Computed values

When AgTaNbMo₃ (space group Cmm2) is calculated with LDA, the density of states within about 0.2 eV of the Fermi level is 0.775 states/eV per atom.
When B1-molybdenum mononitride (space group Fm3̄m) is calculated with PBEsol, the density of states within about 0.2 eV of the Fermi level is 0.801 states/eV per atom, the mean Fermi velocity is 6.370 10⁵ m/s and the energy relative to the P63mc structure is 398.8 meV/atom.
When AuCuNiSn (space group Pmn21) is calculated with PBE, the density of states within about 0.2 eV of the Fermi level is 0.457 states/eV per atom.
When rocksalt mercury telluride is calculated with PW91, the density of states within about 0.2 eV of the Fermi level is 0.571 states/eV per atom and the mean Fermi velocity is 8.474 10⁵ m/s.
When SrLaFe₂O₆ (space group P4/mmm) (ferromagnetic order) is calculated with PBE, the density of states within about 0.2 eV of the Fermi level is 0.334 states/eV per atom, the spin polarisation near the Fermi level is -38.45 % and the largest spin moment on one atom is 2.868 μB.
When Rh2Sb (space group Fm-3m) is calculated with LDA, the density of states within about 0.2 eV of the Fermi level is 0.402 states/eV per atom and the mean Fermi velocity is 7.219 10⁵ m/s.
We ran PBEsol on La2FeAlO6 (space group P4/mmm) and found that its density of states within about 0.2 eV of the Fermi level is 0.324 states/eV per atom, its spin polarisation near the Fermi level is -79.96 % and its largest spin moment on one atom is 1.134 μB.
When Pb₂NbSnO₆ (space group P4/mmm) is calculated with optB86b-vdW, the density of states within about 0.2 eV of the Fermi level is 0.334 states/eV per atom.
When C54 titanium disilicide (space group Fddd) (-1.2% strain applied along the [100] axis) is calculated with PBE, the density of states within about 0.2 eV of the Fermi level is 0.357 states/eV per atom.
We ran LDA on CoNi₃ (space group R3̄m) (-0.5% strain applied along the [0001] axis) and found that its density of states within about 0.2 eV of the Fermi level is 1.278 states/eV per atom, its mean Fermi velocity is 2.807 10⁵ m/s, its spin polarisation near the Fermi level is -72.51 % and its largest spin moment on one atom is 1.570 μB. Experiment gives unstrained CoNi3 (Fm-3m) an ordered moment of 1.9 μB (for Co, neutron diffraction).
We ran PBE on B1 neodymium monotelluride and found that its density of states within about 0.2 eV of the Fermi level is 2.497 states/eV per atom, its mean Fermi velocity is 0.980 10⁵ m/s, its spin polarisation near the Fermi level is 88.93 % and its largest spin moment on one atom is 3.300 μB. Experiment gives it an ordered moment of 1.1 μB (cubic, for Nd, 4.2 K).
We ran LDA on Li₂AuP (space group P6₃/mmc) (+2.4% biaxial strain parallel to (0001), zero out-of-plane strain) and found that its density of states within about 0.2 eV of the Fermi level is 0.073 states/eV per atom.